{"formula": "SnNbS2Se2", "sg": "P-6m2", "case": "at 1.5 GPa", "xc": "PBE+D3(BJ)", "lattice constant a [Å]": 3.482, "lattice constant c [Å]": 11.72, "density [g/cm³]": 5.852, "mean distance to the nearest neighbour [Å]": 2.602, "mean distance from the Sn site to its 6 nearest neighbours [Å]": 2.701}